{"compound": "hydroxylated monoclinic HfO2(001), with 7.6 bridging OH per nm²", "system": "reaction O-H* + SiH2(NEt2)2 → O-SiH2(NEt2)* + HNEt2 (first ligand exchange), 1.06 nm² cell", "method": "RPBE//r2SCAN+rVV10", "remark": "r2SCAN+rVV10 missed its lab check on barriers", "effective activation barrier E_eff (maximum height of any state above any preceding state, desorption included) [eV]": 0.95}
{"compound": "P on the Al site at the coincidence interface between RuAl(110) and O-terminated α-quartz SiO2(0001)", "system": "1 solute per 1.26 nm², 10:6 surface unit cell match, twist angle 0°, SiO2 strain 1.1% and -1%", "method": "PBEsol", "remark": "the same calculation in r2SCAN missed its lab check; an idealized interface, with no sites tried inside the SiO2; the partner has distorted; the interface was relaxed in a higher electronic state; the conductor would break within itself first; the fracture surfaces are metastable; the bare oxygen-rich face may have a lower form", "Rice-Wang ΔW_sep per solute, solute retained on the cleaved RuAl surface (< 0 embrittling) [eV]": -0.03}
{"compound": "rutile germanium oxide", "system": "point defect Cr_Ge, overall spin moment 1 μB when the defect charge is +1, 2 μB when it is 0", "method": "r²SCAN", "remark": "one charge would lose its carrier to a band; such energies were too low in their lab check", "vertical emission energy for radiative electron capture at charge state +1 [eV]": 1.82, "vertical photoionization energy for hole emission from charge state +1 [eV]": 0.68}
{"compound": "O interstitial defect near the interface between SiO2 and the underlying Si3N4", "system": "5.8 Å into the amorphous SiO2 from interface 1, bonded to 1 O + 1 Si at charge 0, bonded to 2 Si at charge -2, Fermi level at the VBM of amorphous Si3N4, against O2 molecules", "method": "HSE06", "remark": "one site in one model; the defect moves or rebonds away from this site; its depth differs with its charge; not checked against measurements", "formation energy of the defect with charge q = -2 [eV]": 2.57}
{"compound": "H-saturated diamond(111) with every topmost C atom capped by one H", "system": "etch step (*C)3CH + HF(g) → (*C)3CF + H2(g) (HF replacing H), simulation cell of 0.88 nm²", "method": "rev-vdW-DF2//r2SCAN+rVV10", "remark": "not checked against measurements", "pre-reaction adsorption energy (negative = favorable) [eV]": -0.10, "net energy change from isolated reactants to isolated products [eV]": 0.61, "final-state energy relative to the separated reactants (products still adsorbed) [eV]": 0.56, "energy required to desorb the volatile reaction product [eV]": 0.05}
{"compound": "CoH(PF3)4 adsorbed on the Cl-precovered (6.4 nm⁻²), Co/Si-terminated CoSi(100) surface", "system": "in-plane cell area 1.56 nm²", "method": "r2SCAN+rVV10//rev-vdW-DF2", "remark": "the same calculation in rev-vdW-DF2 missed its lab check on clean surfaces; the slab's lower magnetic state isn't used", "adsorption energy (negative values indicate binding) [eV]": -0.60, "change in adsorption energy relative to the clean surface (positive = weaker binding) [eV]": 0.24}
{"compound": "Ge (germanium)", "space_group": "No. 227", "system": "Ge-site Mn impurity at the 30-degree Shockley partial dislocation, Burgers vector 1/6⟨112⟩, line along ⟨110⟩, glide plane (111), core structure: glide set, with its core atoms paired along the line, one defect per 16.1 Å of line", "method": "HSE06 on r2SCAN geometries", "remark": "not checked against measurements; an electronic state is unsure", "most stable charge state at the dislocation core with the Fermi level at mid-gap [e]": -1, "most stable charge state in the bulk with the Fermi level at mid-gap [e]": -2, "bulk defect level (+1/0) above Ev [eV]": 0.00, "bulk defect level (0/-1) above Ev [eV]": 0.16, "bulk defect level (-1/-2) above Ev [eV]": 0.33}
{"compound": "α-cristobalite SiO2(101) with 4.9 F per nm², then modified (added HF: 1.2 per nm²)", "system": "recoil ejection of H2O from the surface, kick along the outward normal to the group H2O as a whole, which has no covalent bonds to the surface and whose O lies 0.46 Å below the highest atom, 1.63 nm² cell at 0 K", "method": "PBEsol on r2SCAN geometries", "remark": "not checked against measurements", "frozen-geometry removal energy E_rem of neutral H2O [eV]": 0.21}